DFT results

Task: estimate the r2SCAN+U result for monoclinic MoTaCa₂O₆ [P2₁/c, #14].
Answer: gain of a spin spiral over the lowest collinear order 0.9 meV per magnetic atom, twist of the spin spiral 213 ° per nm, period of the spin spiral 17 Å and angle from collinear of the spiral's nearest spins that turn 60 °

Task: estimate the r²SCAN result for orthorhombic CuGdBaTe₃ [Cmcm, #63].
Answer: gain of a spin spiral over the lowest collinear order 0.0 meV per magnetic atom, angle from collinear of the spiral's nearest spins that turn 0.00 ° and twist of the spin spiral 0 ° per nm

Q: What does r2SCAN+U give for monoclinic V₃Ba₂O₉ [P2₁, #4]?
A: The gain of a spin spiral over the lowest collinear order is 0.0 meV per magnetic atom, the angle from collinear of the spiral's nearest spins that turn is 0.00 ° and the twist of the spin spiral is 0 ° per nm.

Task: estimate the r2SCAN+U result for monoclinic NiAg₃F₆ [P2₁/c, #14].
Answer: gain of a spin spiral over the lowest collinear order 0.0 meV per magnetic atom, share of a twist's cost that competing couplings take away 10 %, angle from collinear of the spiral's nearest spins that turn 0.00 ° and twist of the spin spiral 0 ° per nm

Q: What does r2SCAN+U give for KCuNb3O9 [Pnc2]?
A: The gain of a spin spiral over the lowest collinear order is 0.0 meV per magnetic atom, the angle from collinear of the spiral's nearest spins that turn is 0.00 ° and the twist of the spin spiral is 0 ° per nm.

Task: estimate the r2SCAN+U result for BaNi2(AsO4)2 [R-3].
Answer: gain of a spin spiral over the lowest collinear order 0.0 meV per magnetic atom, angle from collinear of the spiral's nearest spins that turn 0.00 ° and twist of the spin spiral 0 ° per nm

Task: estimate the r2SCAN+U result for cubic Fe₄CoZnO₈ [F4̄3m, #216].
Answer: gain of a spin spiral over the lowest collinear order 0.0 meV per magnetic atom, share of a twist's cost that competing couplings take away 50 %, angle from collinear of the spiral's nearest spins that turn 0.00 ° and twist of the spin spiral 0 ° per nm

Task: estimate the r2SCAN+U result for LuMnO3 [Pnma].
Answer: gain of a spin spiral over the lowest collinear order 0.0 meV per magnetic atom, share of a twist's cost that competing couplings take away 40 %, angle from collinear of the spiral's nearest spins that turn 0.00 ° and twist of the spin spiral 0 ° per nm